DFT results

* (0 1 0)-oriented Cd₅SeTe₄ surface (space group Imm2), 11.3 Å film: HSE06 average nearest-neighbor distance ⟨dNN⟩ 2.743 angstrom, slab thickness between the outermost nuclei 9.486 angstrom, smallest interatomic separation 2.709 angstrom
* keatite (SiO₂) (space group P4₃2₁2), neutral V_O defect (site 3 of 3), 36-atom cell, O-rich: GGA-PBEsol E_f 5.40 eV
* Rb4GaI5 (space group I4): HSE06 mean atomic volume 49.2 Å³ per atom
* (0 0 1)-oriented YbNiGa surface (space group Pnma), 14.7 Å film: HSEsol E_vac − EF 2.56 eV